{"formula": "SnSb11", "sg": "P3m1", "xc": "LDA", "mean density of states in a window of roughly ±0.4 eV centred on EF [states/eV per atom]": 0.270}
{"formula": "orthorhombic Co5CuAl6", "sg": "Cmmm", "xc": "rVV10", "mean density of states in a window of roughly ±0.4 eV centred on EF [states/eV per atom]": 0.524, "spin polarisation near the Fermi level [%]": 14.00, "largest local spin magnetic moment μ_spin [μ_B]": 0.441}
{"formula": "trigonal ZrNbCAs", "sg": "P-3m1", "xc": "HSE06", "mean density of states in a window of roughly ±0.4 eV centred on EF [states/eV per atom]": 0.187}
{"formula": "orthorhombic MnAl6", "sg": "Cmcm", "case": "Si_Al (site 2 of 3), with 8.33% silicon", "xc": "r2SCAN+rVV10", "mean density of states in a window of roughly ±0.4 eV centred on EF [states/eV per atom]": 0.322}
{"formula": "tetragonal Pt5AlSn", "sg": "P4/mmm", "case": "Al_Sn⁰, 28-atom simulation cell", "xc": "PBEsol", "mean density of states in a window of roughly ±0.4 eV centred on EF [states/eV per atom]": 0.529}
{"formula": "trigonal Ti2Pt3S5Se5", "sg": "P3m1", "case": "S_Ti⁰ (next to 6 S), 45-atom simulation cell", "xc": "optB88-vdW", "mean density of states in a window of roughly ±0.4 eV centred on EF [states/eV per atom]": 0.258}
{"formula": "tetragonal Ta3Pd2", "sg": "I4/mmm", "case": "v_Pd⁰, 25-atom simulation cell", "xc": "PBEsol", "mean density of states in a window of roughly ±0.4 eV centred on EF [states/eV per atom]": 0.765}
{"formula": "tetragonal CaPtPdAl2", "sg": "P4/nmm", "xc": "HSE06", "mean density of states in a window of roughly ±0.4 eV centred on EF [states/eV per atom]": 0.396}
{"formula": "tetragonal Ta2Nb5", "sg": "I4/mmm", "xc": "LDA", "mean density of states in a window of roughly ±0.4 eV centred on EF [states/eV per atom]": 1.416}
{"formula": "cubic Y2Pd6B", "sg": "Fm-3m", "case": "Co_Pd, substituted fraction x = 1/24", "xc": "HSE06", "mean density of states in a window of roughly ±0.4 eV centred on EF [states/eV per atom]": 0.357}
{"formula": "cubic AgRh5Se8", "sg": "F-43m", "xc": "LAK", "mean density of states in a window of roughly ±0.4 eV centred on EF [states/eV per atom]": 0.508}
{"formula": "monoclinic TiCu2Al3", "sg": "Pm", "case": "v_Cu⁰ (11-fold site), 24-atom simulation cell", "xc": "r2SCAN", "mean density of states in a window of roughly ±0.4 eV centred on EF [states/eV per atom]": 0.421}
{"formula": "tetragonal CaNiGa6", "sg": "P4/mmm", "case": "Cd_Ga (5-fold site), substituted fraction x = 1/24", "xc": "LDA", "remark": "doubtful: the average over energy may be far from the value at the Fermi level itself, and can even change the other way", "mean density of states in a window of roughly ±0.4 eV centred on EF [states/eV per atom]": 0.287}
{"formula": "SrCuBi", "sg": "R3m", "case": "Ag substituting for Cu (7-fold site), 1 in 8", "xc": "LDA", "mean density of states in a window of roughly ±0.4 eV centred on EF [states/eV per atom]": 0.214}
{"formula": "orthorhombic CdPbAsSb", "sg": "I212121", "xc": "PBEsol", "mean density of states in a window of roughly ±0.4 eV centred on EF [states/eV per atom]": 0.197}
{"formula": "monoclinic Y6PAs5", "sg": "C2/m", "case": "Ba_Y (site 1 of 2), substituted fraction x = 1/18", "xc": "BLYP", "mean density of states in a window of roughly ±0.4 eV centred on EF [states/eV per atom]": 0.181}
{"formula": "cubic Ni15SiAl16", "sg": "Fm-3m", "xc": "MS2", "mean density of states in a window of roughly ±0.4 eV centred on EF [states/eV per atom]": 0.365}
{"formula": "Nb8AsP7", "sg": "Amm2", "case": "Se substituting for P (site 4 of 5), 1 in 14", "xc": "PBEsol", "mean density of states in a window of roughly ±0.4 eV centred on EF [states/eV per atom]": 0.284}
{"formula": "YRuIrSi2", "sg": "I-4m2", "case": "neutral Ru vacancy, 25-atom cell", "xc": "rev-vdW-DF2", "mean density of states in a window of roughly ±0.4 eV centred on EF [states/eV per atom]": 0.406}
{"formula": "rhombohedral Sc4AuZnGa2", "sg": "R-3m", "case": "Li_Zn, substituted fraction x = 1/4", "xc": "PBEsol", "mean density of states in a window of roughly ±0.4 eV centred on EF [states/eV per atom]": 0.720}
{"formula": "tetragonal Ni3Cd4", "sg": "I4/mmm", "xc": "PBEsol", "mean density of states in a window of roughly ±0.4 eV centred on EF [states/eV per atom]": 0.516}
{"formula": "tetragonal CaRh2P2", "sg": "I4/mmm", "case": "As_P, with 25% arsenic", "xc": "HSEsol", "mean density of states in a window of roughly ±0.4 eV centred on EF [states/eV per atom]": 0.405}
{"formula": "tetragonal Y4InSe3", "sg": "I4/mmm", "xc": "HSE06", "mean density of states in a window of roughly ±0.4 eV centred on EF [states/eV per atom]": 0.240}
{"formula": "hexagonal Ba5InAl5", "sg": "P-6m2", "case": "Sn_Al (4-fold site), substituted fraction x = 1/15", "xc": "r2SCAN+D3(BJ)-ATM", "mean density of states in a window of roughly ±0.4 eV centred on EF [states/eV per atom]": 0.590}
{"formula": "hexagonal Mg14InBi", "sg": "P-6m2", "xc": "HSE06", "mean density of states in a window of roughly ±0.4 eV centred on EF [states/eV per atom]": 0.359}
{"formula": "hexagonal WSnS2Se2", "sg": "P-6m2", "case": "Pb_Sn, substituted fraction x = 1/4", "xc": "r2SCAN+D3(BJ)", "mean density of states in a window of roughly ±0.4 eV centred on EF [states/eV per atom]": 0.325}
{"formula": "tetragonal WNi9Sn2", "sg": "P4/mmm", "xc": "HSE06", "mean density of states in a window of roughly ±0.4 eV centred on EF [states/eV per atom]": 0.556}
{"formula": "FeCoNi4S8", "sg": "I-4m2", "xc": "HSE06", "mean density of states in a window of roughly ±0.4 eV centred on EF [states/eV per atom]": 0.315}
{"formula": "tetragonal MgPd9Cu2", "sg": "P4/mmm", "case": "v_Pd⁰ (site 4 of 4), 48-atom simulation cell", "xc": "optPBE-vdW", "mean density of states in a window of roughly ±0.4 eV centred on EF [states/eV per atom]": 0.900}
{"formula": "A15 Cr", "xc": "LDA", "mean density of states in a window of roughly ±0.4 eV centred on EF [states/eV per atom]": 0.847}
{"formula": "hexagonal HfZrMoN3", "sg": "P-6m2", "case": "Ta_Zr (site 1 of 2), substituted fraction x = 1/8", "xc": "HSE06", "mean density of states in a window of roughly ±0.4 eV centred on EF [states/eV per atom]": 0.394}
{"formula": "orthorhombic Y6Rh5Ga", "sg": "Immm", "xc": "N12", "mean density of states in a window of roughly ±0.4 eV centred on EF [states/eV per atom]": 0.571}